Computed values

Task: estimate the PET-OMat-S (machine-learned potential) result for tetragonal Cs2InBiBrCl5 [I4mm].
Answer: highest Gamma-point phonon wavenumber of the calculated cell 232.7 1/cm